Calculated properties

* Cd6RhO8 in Fm-3m: Boltzmann equation in r2SCAN coherence fraction κ_C/(κ_P + κ_C) at 300 K from r2SCAN BTE calculations 7.44 %, average phonon broadening relative to mode frequency at 300 K from the BTE with the r2SCAN functional 4.25 %